DFT results

Calculations on La2AuO4 (Cmce) with DFT (r2SCAN) yield a lightness (L*) of 44, a colour parameter a* of 5, a yellowness (b*) of -2 and a C* of 6.
With DFT (r2SCAN), we obtain for TaNb₂Ru₅ (Pbam, orthorhombic) an ε″ (interband, 3 eV) of 34 and an ε″ (interband, 5 eV) of 16.
Calculations on TiRu₃Ga₂ (P4/mmm, tetragonal) with DFT (r2SCAN) yield an ε″ (interband, 0.5 eV) of 27, an ε″ (interband, 0.75 eV) of 10, an ε″ (interband, 1 eV) of 7.1, an ε″ (interband, 1.25 eV) of 11, an ε″ (interband, 1.5 eV) of 10 and an ε″ (interband, 2 eV) of 13.
Calculations on C12H14BiBr5N2 (P21/c) with r2SCAN+rVV10 yield a splitting of the top two valence bands of 0.00 eV.
Calculations on Y₅Ni₁₉ (R3̄m, rhombohedral) with DFT (r2SCAN) yield a saturation magnetization of 0.20 T and a spin polarization at EF of -36 %.
Calculations on BaMgAu2Zn (I-4m2) with DFT (r2SCAN) yield a shear elastic modulus of 17.8 GPa, a Young's modulus of 48.1 GPa, a Poisson's ratio of 0.35, a mass per unit volume of 8.63 g/cm³, a bulk modulus under hydrostatic loading of 54.5 GPa and a universal anisotropy factor AU of 0.47.
Calculations on ordered Ba₀.₅Ca₀.₅InCl₃ (R3, rhombohedral) with hybrid DFT (HSE06) yield a calculated Eg (direct) of 4.16 eV and a calculated band gap with SOC of 3.98 eV.
With hybrid DFT (HSE06), we obtain for PrGdCu₂O₂S₂ (P4mm, tetragonal) (remark: 4f levels left out) a calculated VBM–CBM gap of 2.79 eV.
With DFT (r2SCAN), we obtain for Pb5Ga3F19 (I4cm) a 4p orbital population per Ga atom (occupied states) of 0.6, an occupied Ga 4p band centre relative to the VBM of -4.24 eV, a 2p orbital population per F atom (occupied states) of 5.6 and an occupied F 2p band centre relative to the VBM of -2.74 eV.
With r2SCAN+rVV10, we obtain for cubic trisodium antimonide an electron density-of-states effective mass of 0.41 m0, an effective DOS Nc (T = 300 K) of 6.6e+18 per cm³, an energy separation to the next conduction band of 1.66 eV, a hole effective mass mp* of 0.83 m0, a DOS effective mass m*_DOS (holes) of 4.1 m0 and a NV (300 K) of 2e+20 per cm³.
With DFT (r2SCAN), we obtain for FeGeOTe (P2₁2₁2₁, orthorhombic) a mean Fe spin magnetic moment including the spin polarization it induces of 3.76 μ_B.
Calculations on FrBeCl₃ (C2/m, monoclinic) with r2SCAN+rVV10 yield a distance between the nearest beryllium and chlorine atoms of 1.98 Å and a distance between the nearest francium and chlorine atoms of 3.57 Å.
With r2SCAN+rVV10, we obtain for C₁₂H₁₁N₃O₇ (P1̄, triclinic) an electron band mass of 9.00 m0.
Calculations on CsCeTe₄ (P4/nbm, tetragonal) with r2SCAN+rVV10 yield a total magnetic moment per atom of 0.17 Bohr magnetons per atom.
Calculations on L12 MnPd3 (Pm-3m) with DFT (r2SCAN) yield a Bader volume averaged over Mn sites of 10.8 Å³ and a Bader volume averaged over Pd sites of 16.2 Å³.
With r2SCAN shifted to the HSE06 gap, we obtain for PrP₅ (praseodymium pentaphosphide) (P2₁/m, monoclinic) a refractive index n (λ → ∞) of 3.24, an ε_inf of 10.5, an index of refraction at 589 nm of 3.68, a zero-frequency electronic birefringence Δn(0) of 0.167, a birefringence at 589 nm of 0.330 and an E_onset (direct absorption, α = 1/μm) of 1.46 eV.
Calculations on K₂ZnZr₂F₁₂·6H₂O (P2₁/c, monoclinic) with DFT (r2SCAN) yield a r2SCAN band gap without spin-orbit coupling of 5.99 eV.
With DFT (r2SCAN), we obtain for SrMgAu2Ga (I-4m2) an unscreened intraband plasma energy of 5.38 eV, a minimum Drude plasma frequency over polarization directions of 4.53 eV, a position of the lowest plasmon resonance of 10.03 eV, a plasmonic figure of merit −ε′/ε″ at 633 nm of 1.5, an αs (opaque sample) of 28 % and a visible light transmittance of a 10 nm film of 40 %.
With DFT (r2SCAN), we obtain for NbCoRhGa (F-43m) an optical absorption per unit volume of a small spherical particle in water between 400 and 700 nm of 6.6 μm²/μm³ and an optical absorption per unit volume of a small spherical particle in water between 700 and 1350 nm of 2.1 μm²/μm³.
Calculations on Sr₂Ag₃AuGa₄ (P4̄m2, tetragonal) with DFT (r2SCAN) yield a distance between the nearest silver and gallium atoms of 2.62 Å, a distance between the nearest gold and gallium atoms of 2.62 Å and a distance between the nearest strontium and silver atoms of 3.41 Å.
Calculations on C₁₆H₃₀Cl₄N₄O₂U (P1̄, triclinic) with r2SCAN+rVV10 yield a volume per atom of 10.1 Å3/atom.
With r2SCAN+rVV10, we obtain for orthorhombic antiperovskite Ba₃GeO a distance between the nearest barium and oxygen atoms of 2.72 Å and a distance between the nearest barium and germanium atoms of 3.30 Å.
With r2SCAN+rVV10, we obtain for C₄H₁₅N₅O₅S (P1̄, triclinic) an electric field gradient Vzz at S of 0.47 ×10²¹ V/m², a quadrupole asymmetry parameter for sulfur of 0.27, a modulus of the sulfur nuclear quadrupole coupling e²Qq/h of 0.784 MHz and a highest pure quadrupole resonance frequency of sulfur of 0.397 MHz.
Calculations on VCu₂Au₃ (P4/mmm, tetragonal) with DFT (r2SCAN) yield an electric field gradient Vzz at V of -0.42 ×10²¹ V/m², a quadrupole asymmetry parameter for vanadium of 0.00, a modulus of the vanadium nuclear quadrupole coupling e²Qq/h of 0.524 MHz, a highest pure quadrupole resonance frequency of vanadium of 0.112 MHz, an electric field gradient Vzz at Cu of 0.63 ×10²¹ V/m² and a quadrupole asymmetry parameter for copper of 0.00.